With r2SCAN+rVV10, we obtain for the band of the O-H stretch of OH bonded to Si (2 modes per cell) at the reacting site before the step O-H* + HfCl4 → O-HfCl3* + HCl on α-cristobalite SiO2(101) with 2.4 OSiMe3 and 2.4 OH per nm² (1.6 nm² cell) (remark: such values missed their lab check in r2SCAN+rVV10; one of several forms of this termination) a harmonic wavenumber of the band's lowest mode of 3788 cm-1 and a harmonic wavenumber of the band's highest mode of 3801 cm-1.
With r2SCAN+rVV10, we obtain for the band of the torsion of CH3 bonded to N (6 modes per cell) at the reacting site after the step Ti(NMe2)4 → Ti(NMe2)3* + NMe2* on clean Ru(0001) surface (cell area 1.0 nm²) (remark: such values missed their lab check in r2SCAN+rVV10; the product may have lower forms) a harmonic wavenumber of the band's lowest mode of 300 cm-1 and a harmonic wavenumber of the band's highest mode of 377 cm-1.
Calculations on the band of the bend of SiH bonded to Ge and two Si (2 modes per cell) beside the reacting site before the step SiHCl3(g) → SiHCl2* + Cl* (at two bonded surface atoms (bare Ge and bare Ge)) on otherwise H-passivated (110) surface of Si (cell area 1.3 nm²) with r2SCAN+rVV10 yield a harmonic wavenumber of the band's lowest mode of 609 cm-1 and a harmonic wavenumber of the band's highest mode of 640 cm-1.
With r2SCAN+rVV10, we obtain for the band of the umbrella of CH3 bonded to N (mixed with the antisymmetric deformation of CH3 bonded to N; 8 modes per cell) at the reacting site after the step Hf(NMe2)4 → Hf(NMe2)3* + NMe2* on clean (100) face of germanium with p(2×2)-ordered buckled dimers (cell area 1.3 nm²) (remark: the product may have lower forms) a harmonic wavenumber of the band's lowest mode of 1405 cm-1 and a harmonic wavenumber of the band's highest mode of 1451 cm-1.
With r2SCAN+rVV10, we obtain for the band of the rock of CH3 bonded to Si (mixed with the antisymmetric Si-C stretch of CH3 bonded to Si; the 2nd highest in wavenumber of 3 such; 2 modes per cell) at the reacting site after the step SiMe3Cl → SiMe3* + Cl* on pristine m-HfO2(-111) surface (cell area 1.3 nm²) (remark: such values missed their lab check in r2SCAN+rVV10; the product may have lower forms) a harmonic wavenumber of the band's lowest mode of 737 cm-1 and a harmonic wavenumber of the band's highest mode of 767 cm-1.
With r2SCAN+rVV10, we obtain for the band of the antisymmetric Al-F stretch of F bonded to two Al (mixed with the Al-F stretch of F bonded to two Al; the higher in wavenumber of 2 such; 2 modes per cell) on fluorinated α-Al2O3(0001), with 15.3 bridging F per nm² (cell area 1.4 nm²) (remark: such values missed their lab check in r2SCAN+rVV10) a harmonic wavenumber of the band's lowest mode of 572 cm-1 and a harmonic wavenumber of the band's highest mode of 584 cm-1.